Simulation summary

[GGA-PBEsol] HfTa4Nb2C7 [No. 160], P substituting for C (P_C) (site 2 of 7), 14.3% P doping: lattice parameter a = 3.177 angstrom, unit-cell parameter c = 56.81 angstrom, avg. dopant–NN distance (6 neighbors) = 2.608 angstrom, ΔV_atom/V_atom = 6.265 %
[r2SCAN+D3(BJ)] 2H-WSSe: volume = 19 Å3/atom
[DFT-LDA] Cd3Se2Te [P-3m1], Bi substituting for Te, 1 in 4: electronic density of states near the Fermi level (within about 0.4 eV) = 0.280 states/eV per atom
[optB88-vdW] NbMoN2 [No. 187], neutral interstitial C atom (C_i), 36-atom simulation cell, with respect to the elemental phases (remark: doubtful: it includes the strain energy of another functional's geometry): formation energy E_f = 4.1 eV
[DFT-LDA] Au4O3S3 [No. 5]: lattice parameter a = 10.83 angstrom, length of lattice vector b = 4.496 angstrom, unit-cell parameter c = 8.427 angstrom, crystallographic density Dx = 9.530 g/cc, ⟨dNN⟩ = 2.105 angstrom, angle between the a and c axes of the conventional cell = 127.7 degrees
[GGA-PBEsol] BiPd [No. 194], neutral interstitial H atom (H_i), supercell size: 32 atoms: electronic density of states near the Fermi level (within about 0.4 eV) = 0.459 states/eV per atom
[PBE0@PBE] (100)-oriented beta-Ga2O3 surface, 11.9 Å thick layer: theoretical bandgap energy = 4.7 eV; vs experiment: bulk Ga2O3 (β, C2/m): optical gap = 4.7 eV (single crystal, (100) face, UV transmission)
[revPBE] cubic CsLiMoO4, Mg substituting for Li (Mg_Li), site fraction 1/4: largest local magnetic moment (spin contribution) = 0.168 μ_B
[GGA-PBEsol] Li3PS2Se2 [Fmm2]: direction-averaged hole mass mh (harmonic mean) = 1.153 m_0
[SCAN] Li2TaSbO6 [No. 148], neutral Ta vacancy (V_Ta), supercell size: 40 atoms: total spin moment per cell = 5 μ_B, largest local magnetic moment (spin contribution) = 0.571 μ_B
[GGA-PBEsol] HgZnSSe [No. 160], neutral antisite Hg on the S sublattice (Hg_S), supercell size: 28 atoms: mean outward displacement of first-shell atoms from the defect site = 0.159 angstrom, maximum host-atom displacement = 1.467 angstrom
[DFT-LDA] (010)-oriented Sc4InN5 surface [No. 71], 9.0 Å thick layer: electron affinity χ = 3.6 eV
[HSE03] Pb2SnCd2S5 [No. 160]: theoretical minimum direct energy gap = 0.974 eV
[GGA-PBE] LiSr3CaGaAs4 [No. 8]: mean Ca NN distance = 2.873 angstrom, mean Sr NN distance = 3.073 angstrom
[r²SCAN] CoNiAl2 [No. 123]: volume = 11 Å3/atom
[SevenNet-0 (machine-learned potential)] GaAl3As2P2 [No. 6]: θD from the mean sound velocity = 378.8 K